First-principles data

Within r2SCAN+rVV10, the reaction O-W(NtBu)2(NMe2)* + H2O → O-W(NtBu)(NHtBu)(NMe2)(OH)* (addition across a double bond; following O-H* + W(NtBu)2(NMe2)2 → O-W(NtBu)2(NMe2)* + HNMe2; the grafted W is bonded to one O of the surface) on α-cristobalite SiO2(101) with a single-silanol density of 4.9 nm⁻² (1.63 nm² supercell) is found to have a ΔZPE‡ relative to the adsorbed pre-reaction complex of -0.09 eV, a zero-point energy correction to the transition-state energy relative to the separated reactants of 0.01 eV, a zero-point energy correction to the adsorption energy before reaction of 0.10 eV and a zero-point correction to the reaction energy from the separated reactants to the product of 0.13 eV.